First-principles data

crystal, system, functional, remark, log10 of the Ru(0001)/SiOCH uptake rate ratio at 250 °C
"clean Ru(0001) vs. methylated amorphous SiO₂ as a proxy for SiOCH, with Si-CH₃ and OH densities of 2.8 and 1.4 nm⁻²", "initial uptake of (2,4-dimethylpentadienyl)(ethylcyclopentadienyl)ruthenium after the inhibitor butylphosphonic acid (100 Pa; a layer with a one-molecule gap in each cell wherever it stays, which leaves SiOCH with none), under 10 Pa of precursor", transition-state theory on r2SCAN+rVV10 (no better than guessing on published processes), "this method missed its lab check on sticking probabilities; first steps on ideal surfaces, not a film's selectivity; one patch of a glass that a learned potential made; the slab may have a lower form; this approach missed its lab check on selectivity; uptake on Ru(0001) is rough; uptake on SiOCH may be too low", -18.1